crystal; space group; system; theory; result
NiTiC; P-62m; Si(C) (next to 3 Ni and 6 Ti), 1 in 9; SOGGA; density of states within about 0.4 eV of the Fermi energy 0.530 states/eV per atom
Ni3Ir2; R-3m; (10-11) surface, 6.8 Å film; DFT (r2SCAN); "density of states within about 0.2 eV of the Fermi energy 1.103 states/eV per atom; spin polarization around the Fermi energy -33.06 %; largest on-site spin moment 0.976 Bohr magnetons"